DFT results

PBEsol run on delafossite LaCuO2 [R-3m], Pd substituting for Cu, 1 in 8 finished: net spin moment of the cell = 0.999 μB, largest spin moment on one atom = 0.379 μB
SCAN+rVV10 run on LaGe₂NbO₈ [I-4], strontium at the lanthanum position (SrLa), substituted fraction x = 1/4 (remark: doubtful: the moment doesn't fit the electron count, so bands are partly filled on this k-mesh) finished: net spin moment of the cell = 0.547 μB, largest spin moment on one atom = 0.031 μB
MS-B86bl run on BeCsBr₃ [C2/m], tellurium at the bromine position (TeBr) (5-fold site), substituted fraction x = 1/24 finished: net spin moment of the cell = 1.002 μB, largest spin moment on one atom = 0.456 μB
r2SCAN run on Sr3CaFe4O12 [Amm2], K substituting for Sr (site 3 of 3), 1 in 6 (remark: doubtful) finished: net spin moment of the cell = 30.06 μB
TASK run on Ba₂P₇Br [P2₁/m], germanium at the phosphorus position (GeP) (site 5 of 5), substituted fraction x = 1/28 finished: net spin moment of the cell = 1 μB, largest spin moment on one atom = 0.172 μB
PBEsol+SOC run on cubic magnesium peroxide, indium at the magnesium position (InMg), dopant: In, 25% finished: net spin moment of the cell = 1 μB, largest spin moment on one atom = 0.412 μB, largest orbital moment on one atom, in size = 0.000 μB
rVV10 run on Sn₄ZrS₄Se₆ [P3m1], phosphorus at the selenium position (PSe) (site 4 of 6), substituted fraction x = 1/18 (remark: doubtful) finished: net spin moment of the cell = 0.995 μB, largest spin moment on one atom = 0.199 μB
EV93 run on CrCuSr₂O₃S [P4/nmm], nickel at the copper position (NiCu), dopant: Ni, 12.5% (remark: doubtful: the moment doesn't fit the electron count, so bands are partly filled on this k-mesh) finished: net spin moment of the cell = 23.81 μB, largest spin moment on one atom = 2.724 μB
TASK run on τ-MnAl [P4/mmm], Cd substituting for Al, 1 in 16 (remark: doubtful) finished: net spin moment of the cell = 54.84 μB
DD-RSH-CAM run on AlInSc₂N₄ [P4mm], calcium at the scandium position (CaSc) (site 2 of 2), substituted fraction x = 1/8 (remark: doubtful) finished: net spin moment of the cell = 0.500 μB, largest spin moment on one atom = 0.165 μB
CAM-B3LYP run on Zn₃S₂Se [P31m], antimony at the zinc position (SbZn) (next to 4 S), dopant: Sb, 16.7% (remark: doubtful: the cells may be in different spin or electronic states, so their differences needn't come from the stated change) finished: net spin moment of the cell = 0.000 μB, largest spin moment on one atom = 0.000 μB
r2SCAN+rVV10 run on Ta₂SrBa₃O₉ [P-3m1], selenium at the tantalum position (SeTa), substituted fraction x = 1/4 finished: net spin moment of the cell = 1 μB, largest spin moment on one atom = 0.172 μB
PBEsol run on NaH₂S₂O₄ [C2], bromine at the sulfur position (BrS) (3-fold site), substituted fraction x = 1/8 finished: net spin moment of the cell = 1 μB, largest spin moment on one atom = 0.305 μB
r2SCAN run on In₇ScN₈ [C2/m], carbon at the nitrogen position (CN) (site 1 of 4), substituted fraction x = 1/16 (remark: doubtful) finished: net spin moment of the cell = 0.272 μB, largest spin moment on one atom = 0.096 μB
r2SCAN+D4 run on aluminum nitride [R3m], neutral nitrogen vacancy (VN) (site 1 of 5), supercell size: 70 atoms finished: net spin moment of the cell = 1 μB, largest spin moment on one atom = 0.070 μB
r2SCAN run on monocalcium aluminate [P2₁/m], rhodium at the calcium position (RhCa), substituted fraction x = 1/4 finished: net spin moment of the cell = 3 μB, largest spin moment on one atom = 2.284 μB
TASK run on Li₅NBr₂ [Immm], selenium at the bromine position (SeBr), substituted fraction x = 1/8 finished: net spin moment of the cell = 1 μB, largest spin moment on one atom = 0.293 μB
vdW-DF-cx run on pyrite-type SiN₂, silver at the silicon position (AgSi), substituted fraction x = 1/16 finished: net spin moment of the cell = 0.999 μB, largest spin moment on one atom = 0.289 μB
HSE06 run on Ta₂LiNaS₄ [P-3m1], neutral lithium vacancy (VLi), supercell size: 72 atoms (remark: doubtful) finished: net spin moment of the cell = 1 μB
r2SCAN+rVV10 run on Sn2PtSe6 [P-31m], P substituting for Se, 1 in 18 finished: net spin moment of the cell = 1 μB, largest spin moment on one atom = 0.334 μB
revTPSS run on ilmenite-type zinc metatitanate, indium at the zinc position (InZn), substituted fraction x = 1/8 finished: net spin moment of the cell = 0.996 μB, largest spin moment on one atom = 0.314 μB
r2SCAN run on NiPt₅P [P4/mmm], iron at the nickel position (FeNi), substituted fraction x = 1/4 (remark: doubtful: the cells may be in different spin or electronic states, so their differences needn't come from the stated change) finished: net spin moment of the cell = 10.46 μB
PBEsol run on orthorhombic CaHfO3 [Pnma], neutral Hf vacancy, 40-atom cell finished: net spin moment of the cell = 4 μB, largest spin moment on one atom = 0.552 μB
r2SCAN+D3(BJ) run on VTaO4 [P2/c], neutral V-on-Ta antisite, 24-atom cell finished: net spin moment of the cell = 8 μB, largest spin moment on one atom = 1.565 μB
optB88-vdW run on Al2O3 [Pbcn], Te substituting for Al, 6.25% Te finished: net spin moment of the cell = 0.999 μB, largest spin moment on one atom = 0.408 μB
LAK run on CrSrLiF₆ [P312], neutral interstitial hydrogen (Hᵢ), supercell size: 27 atoms finished: net spin moment of the cell = 10 μB, largest spin moment on one atom = 3.668 μB
PBEsol+U run on MnFrF₃ [Pm-3m], copper at the manganese position (CuMn), substituted fraction x = 1/6 finished: net spin moment of the cell = 3.994 μB, largest spin moment on one atom = 4.681 μB
MS0 run on GdMg₃ [Fm-3m], neutral magnesium vacancy (VMg) (next to 4 Gd and 4 Mg), supercell size: 32 atoms (remark: not the ground state; doubtful) finished: net spin moment of the cell = 60.81 μB
PBEsol run on sillimanite (Al₂SiO₅), arsenic at the oxygen position (AsO) (next to 1 Si), substituted fraction x = 1/20 (remark: doubtful) finished: net spin moment of the cell = 0.500 μB, largest spin moment on one atom = 0.166 μB
TM run on NiMnNa₂O₄ [P2/m], neutral manganese antisite on the nickel site (MnNi), supercell size: 32 atoms finished: net spin moment of the cell = 19 μB, largest spin moment on one atom = 2.448 μB
rSCAN run on AlCr₂ScS₆ [R3], neutral chromium vacancy (VCr) (site 2 of 2), supercell size: 30 atoms finished: net spin moment of the cell = 12.01 μB, largest spin moment on one atom = 3.023 μB
r2SCAN+rVV10 run on SnPdSe₃ [C2/m], neutral tin vacancy (VSn), supercell size: 30 atoms (remark: doubtful) finished: net spin moment of the cell = 2 μB